H-passivated Si(100)-2×1 surface made up of H–Si–Si–H dimers, band of the twist of CH2 bonded to two C (one mode per cell) at the reacting site after the step Si-H* + Si(nPr)(OMe)3 → Si-Si(nPr)(OMe)2* + MeOH, 1.2 nm² cell | r2SCAN+rVV10 (remark: not checked against measurements; this method's intensities are noisy on Si and Ge, and weak ones by twofold or more; the product may have lower forms) | integrated IR absorption intensity per cell, polarised along the surface normal: 0.0 km/mol
amorphous SiO2 with 4.1 OH per nm², band of the Si-O stretch of O bonded to Hf and Si (mixed with the motion of the slab's own bonds; Hf-O stretch of O bonded to Hf and Si; one mode per cell) at the reacting site after the step O-H* + HfCl4 → O-HfCl3* + HCl, 1.5 nm² cell | r2SCAN+rVV10 (remark: not checked against measurements; one small patch, and a learned potential made the glass; the product may have lower forms) | integrated IR absorption intensity per cell, polarised along the surface normal: 340 km/mol
hydroxylated α-Al2O3(0001), with 15.3 bridging OH per nm², band of the Si-O stretch of O bonded to two Al and Si (mixed with the skeletal bend at Si bonded to two C, N and O; one mode per cell) at the reacting site after the step O-H* + SiMe2(NMe2)2 → O-SiMe2(NMe2)* + HNMe2, 1.4 nm² cell | rev-vdW-DF2 (remark: not checked against measurements; the product may have lower forms) | integrated IR absorption intensity per cell, polarised along the surface normal: 160 km/mol
(0001) face of beta-Si₃N₄ carrying 6.0 NH₂ sites and 6.0 NH sites per nm², band of the N-H stretch of weakly hydrogen-bonded NH bonded to Hf and Si (one mode per cell) at the reacting site after the step N-H* + Hf(NMe2)4 → N-Hf(NMe2)3* + HNMe2, 1.5 nm² cell | r2SCAN+rVV10 (remark: not checked against measurements; the product may have lower forms) | integrated IR absorption intensity per cell, polarised along the surface normal: 4.2 km/mol